First-principles data

- Ga3Fe5 (Cmmm): r2SCAN shear modulus of elasticity 51 GPa, E 138 GPa
- Sc2SnSb (Cmcm): r2SCAN shear modulus of elasticity 37 GPa, E 94 GPa
- ordered Cd0.75Zn0.25Te (I-42m): r2SCAN+rVV10 shear modulus of elasticity 16 GPa, E 42 GPa
- CuAsS (Pbcn): r2SCAN shear modulus of elasticity 34 GPa, E 89.5 GPa
- Ti3TaC4 (Pm-3m): r2SCAN shear modulus of elasticity 217 GPa, E 520 GPa
- Hf4BN2 (Cmcm): r2SCAN shear modulus of elasticity 130 GPa, E 326 GPa
- ordered Hf0.5Ti0.5C (R-3m): r2SCAN shear modulus of elasticity 189 GPa, E 453 GPa
- V2ScO4 (I41/amd): r2SCAN+U shear modulus of elasticity 51 GPa, E 140 GPa
- CdNi2O4 (I41/amd): r2SCAN+U shear modulus of elasticity 42 GPa, E 115 GPa
- Bi3Sb2Te2 (C2/m): r2SCAN+rVV10 shear modulus of elasticity 13 GPa, E 34 GPa
- CaAgSb (Pnma): r2SCAN+rVV10 shear modulus of elasticity 29.5 GPa, E 76 GPa
- Ca3Pd7C2 (R-3m): r2SCAN shear modulus of elasticity 39 GPa, E 106 GPa
- C6O2F4 (P21/c): r2SCAN+rVV10 shear modulus of elasticity 6 GPa, E 15 GPa
- AlY3N (Pm-3m): r2SCAN shear modulus of elasticity 72 GPa, E 172 GPa
- Ru2SmSi2 (I4/mmm): r2SCAN shear modulus of elasticity 88 GPa, E 221 GPa
- ReMnRh6 (P4/mmm): r2SCAN shear modulus of elasticity 152 GPa, E 382 GPa
- Cd2Li2O3 (R-3m): r2SCAN shear modulus of elasticity 54 GPa, E 142 GPa
- ordered Hg0.5Zn0.5Se (R3m): r2SCAN+rVV10 shear modulus of elasticity 19 GPa, E 51 GPa
- In2SrO4 (Fd-3m): r2SCAN+rVV10 shear modulus of elasticity 29 GPa, E 81 GPa
- MgSr2H6 (P-3m1): r2SCAN+rVV10 shear modulus of elasticity 41 GPa, E 96 GPa
- Ga5Eu3 (Cmcm): r2SCAN shear modulus of elasticity 36.7 GPa, E 89 GPa
- Ca5Sb3Cl (P63/mcm): r2SCAN+rVV10 shear modulus of elasticity 31.5 GPa, E 76.5 GPa
- ZnBeSi2P4 (I-4): r2SCAN+rVV10 shear modulus of elasticity 67 GPa, E 164 GPa
- CdRhSr (Pnma): r2SCAN shear modulus of elasticity 25.2 GPa, E 67 GPa